According to scalar-relativistic r2SCAN, an isolated pair of neutral Pd and Bi atoms (lowest electronic state found, positive if the Bi end is positive) has a net electric dipole at a pair distance of 0.4 Å of 1.31 D, a net electric dipole at a pair distance of 0.45 Å of -0.36 D, a net electric dipole at a pair distance of 0.5 Å of -0.63 D, a net electric dipole at a pair distance of 0.6 Å of 2.87 D, a net electric dipole at a pair distance of 0.7 Å of 2.29 D and a net electric dipole at a pair distance of 0.8 Å of 1.95 D.

According to ωB97X-D3(BJ), gaseous Hf(N(SiH3)2)(CH3)2Cp has a total dipole moment of 1.65 D.

According to PBE0-D3(BJ), gaseous SePhCl has a dipole moment μ of 3.04 D, an E<sub>HOMO</sub> of -6.58 eV, a theoretical HOMO-LUMO separation of 4.31 eV, a zero-point correction of 242.2 kJ/mol, an entropy at 298 K and standard pressure of 374 J/(mol K) and a harmonic ν̃ of the most intense IR band of 768 cm-1.

At the scalar-relativistic r2SCAN level, an isolated neutral Br–Ru atom pair (lowest electronic state found, positive when Ru carries the partial positive charge) shows a net electric dipole at a pair distance of 0.7 Å of -2.00 D, a net electric dipole at a pair distance of 0.8 Å of -1.80 D, a net electric dipole at a pair distance of 0.9 Å of -0.64 D, a net electric dipole at a pair distance of 1 Å of -1.69 D, a net electric dipole at a pair distance of 1.1 Å of -0.90 D and a net electric dipole at a pair distance of 1.2 Å of -0.27 D.